At the DFT-PBEsol level, diffusion of the pair of substitutional Mo and a vacancy on Al sites along the Σ3 (112)[1-10] symmetric tilt grain boundary in L12 Al3Sc (remark: not checked against measurements) shows a defect segregation energy with respect to bulk Al3Sc (negative = bound) of -1.18 eV.